{"formula": "amorphous InGaZnO4 of low density (5.24 g/cm³)", "case": "O atom (bonded to 1 In, 1 Ga and 1 Zn; 2.89 Å from the defect) at an O vacancy holding two H (charge 0; as two H on metals; the missing O was bonded to 2 Ga and 2 Zn; nearest metals Ga at 1.8 Å, Zn at 2.1 Å, Ga at 2.7 Å, Zn at 2.7 Å and Zn at 3.6 Å)", "xc": "LAK on r2SCAN geometries", "remark": "such values missed their lab check; a learned potential made the glass; includes a lasting rearrangement of the glass", "quadrupole coupling C_Q of ¹⁷O [MHz]": 3.08}